First-principles data

| Formula | System | Method | Remark | Gibbs energy rise at 25 °C (between the two points that set ωB97M-V's barrier) [kJ/mol] |
|---|---|---|---|---|
| Al-N bond breaking by HF(aq) plus H3O⁺(aq) in AlN modeled as an Al(OH)F(H2O)-NHAl(OH)2(H2O) cluster | extra explicit H2O: 3, etchant: 1 mol/L, preassociated, pathway: metal binds incoming ligand first | B3LYP-D4/C-PCM | this method missed its lab check; the metal has fewer neighbors than in many solids, so may react far more easily than its film; the metal may hold too few waters; ωB97M-V's barriers on metals are below measured ones; forms with a further bridge, which can be much lower, were left out | 69.6 |
| cleavage of the Si–Ge bond by aqueous F⁻ in the SiF3-Ge(GeH3)3 cluster model of SiGe | microsolvated by 3 extra waters, 1 mol/L etchant, associative route | B3LYP-D4/C-PCM | this method missed its lab check; rough, as its top isn't a saddle; ωB97M-V's barriers for Ge and SiGe are far above those from measured etch rates | 40.0 |
| reaction of Si(OH)3-OH with the HF2⁻ ion in water that breaks the Si-O bond | microsolvated by 2 extra waters, 1 mol/L etchant, associative route | B3LYP-D4/C-PCM | this method missed its lab check | 48.2 |
| aqueous cleavage of the Si-H bond of SiH(CH3)2-H (a cluster model of hydrogen-rich SiC or SiCO) by water | pure water, 3 explicit water molecules added, direct reaction, no adduct formed | B3LYP-D4/C-PCM | this method missed its lab check | 163.2 |
| Sn-O bond breaking by OH⁻(aq) in SnO2 modeled as a SnF3-OSn(OH)3 cluster | reactants plus 3 explicit H2O, etchant conc. 1 M, hydrolysis route | B3LYP-D4/C-PCM | this method missed its lab check; the metal has fewer neighbors than in many solids, so may react far more easily than its film; the metal may hold too few waters; ωB97M-V's barriers on metals are below measured ones; forms with a further bridge, which can be much lower, were left out | 75.6 |
| Ge-O bond breaking by HF(aq) plus H3O⁺(aq) in GeO2 modeled as a Ge(OGeH3)2(OH)-OGeH3 cluster | associative reaction path, 1 M etchant as a preformed complex, 3 added explicit waters | B3LYP-D4/C-PCM | this method missed its lab check | 23.2 |
| Si-N bond-breaking reaction in wet etching of silicon nitride by aqueous HF plus H3O⁺ (cluster model Si(OH)3-NHSi(NH2)3) | associative reaction path, 1 M etchant as a preformed complex, 3 added explicit waters | B3LYP-D4/C-PCM | this method missed its lab check; ωB97M-V's Si-N barriers are far below those from measured etch rates | 57.7 |
| the aqueous cleavage of the Si-Ge bond of SiH2-Ge on an edge of a ten-atom cage cut from silicon and capped with H, as on a (100) face, with Si elsewhere (a cluster model of SiGe) by F⁻ | 3 further explicit waters, etchant at 1 mol/L, associative path | B3LYP-D4/C-PCM | this method missed its lab check; ωB97M-V's barriers for Ge and SiGe are far above those from measured etch rates | 109.1 |